Calculated properties

crystal & case & method & remark & C-H bond distance [Å] & height relative to the topmost heavy atom of the surface before adsorption [Å] \\
\hline
dried a-SiO$_2$ with strained, exposed Si atoms and 1.4 free OH groups per nm² & C atom (bonded to H and 2 C; C-C 1.37 to 1.44 Å) of intact adsorbed pyrrole, coverage 0.69 per nm² & r2SCAN+rVV10 & one small patch, and a learned potential made the glass; the surface is metastable, as it has a lower form & 1.08 & 0.5 \\